Within optB88-vdW//rev-vdW-DF2, *Ti(CH3)2 + *H → *Ti(CH3) + *CH4 over Si-terminated TiSi(210) (cell axes b < c < a) (remark: this method puts whole depositions too far uphill) is found to have a ΔE_rxn (species adsorbed separately) of 0.36 eV.